Simulation summary

Task: estimate the r2SCAN meta-GGA result for Bi_Ba⁰ in BiSn3Mg4Ba2 (space group P-4m2) (30-atom cell).
Answer: mean outward relaxation of the nearest neighbours around the defect -0.004 Å and largest displacement of a host atom 0.233 Å

Q: What does r²SCAN+rVV10 give for the (11-20) surface of RhMg2Si (space group P63/mmc) (10.4 Å film)?
A: The DOS within ~0.2 eV of E_F is 0.374 states/eV per atom.

Task: estimate the N12 result for I substituting for Te (site 1 of 2) in Y6GeTe3Se2 (space group C2/m) (1 in 9).
Answer: DOS within ~0.4 eV of E_F 0.423 states/eV per atom

Task: estimate the HSE06 hybrid DFT result for Hf_La (14-fold site) in RhLa6Te2 (space group P31m) (1 in 18).
Answer: DOS within ~0.4 eV of E_F 0.808 states/eV per atom